DFT results

Compound, Symmetry, Method, Result, experimental value
Al3BC3, "P6_3/mmc, hexagonal", r²SCAN, density 2.67 g/cm³; energy above competing phases 6 meV/atom; cohesive energy 5.90 eV/atom, Al3BC3 (phase not stated): density = 2.58 g/cm³ (ceramic)
Sc3Ir4Zn, "Im-3m, cubic", r²SCAN, density 12.81 g/cm³; energy above competing phases 14 meV/atom; cohesive energy 6.16 eV/atom; states at Fermi level 0.32 per eV per atom, -
CdAsP, "I2_12_12_1, orthorhombic", r²SCAN+rVV10, density 5.17 g/cm³; energy above competing phases 24 meV/atom; cohesive energy 2.78 eV/atom, -
Mg7SiN6, "Ibam, orthorhombic", r²SCAN, density 2.96 g/cm³; energy above competing phases 83 meV/atom; cohesive energy 4.21 eV/atom, -
Lu2Co3Ru, "P6_3/mmc, hexagonal", r²SCAN, density 11.34 g/cm³; energy above competing phases 14 meV/atom; cohesive energy 5.11 eV/atom; states at Fermi level 0.76 per eV per atom, -
MgAu2In2, P-3m1, r²SCAN, density 10.14 g/cm³; energy above competing phases 55 meV/atom; cohesive energy 3.04 eV/atom; states at Fermi level 0.27 per eV per atom, -
GdCr2Ge2C, "P4/mmm, tetragonal", r²SCAN, density 7.78 g/cm³; energy above competing phases 47 meV/atom; cohesive energy 4.77 eV/atom; states at Fermi level 0.40 per eV per atom, -
Bi4MnFe3O12, "P1, triclinic", r²SCAN+U, density 7.73 g/cm³; energy above competing phases 24 meV/atom, -